DFT results

HSE06 predicts that a C vacancy near the interface of SiO2 on 4H-SiC(11-20) (2.3 Å into the 4H-SiC from interface 1, at a site bonded to 4 Si) (remark: one site in one model; shallow levels aren't counted; the carrier is trapped on other atoms nearby; involves a charge that breaks a bond of the interface's own) has an equilibrium defect charge at E_F − E_V = 0, referenced to the 4H-SiC valence band of 2 e and a stable charge state for E_F at the 4H-SiC conduction band minimum of -2 e.